Calculated properties

vdW-DF-C09 predicts that Fe3MnPd [No. 107] has a density of states within about 0.2 eV of the Fermi energy of 1.182 states/eV per atom, a spin polarization near EF of -4.37 % and a highest spin magnetic moment among all atomic sites of 3.168 μ_B.
DFT (LDA) predicts that Ca5Pt4 [C2/m] (+2.25% biaxial strain in the (001) plane, other dimensions held) (remark: doubtful: the k-mesh, or the interpolation on it, may be too coarse) has a density of states within about 0.2 eV of the Fermi energy of 0.290 states/eV per atom.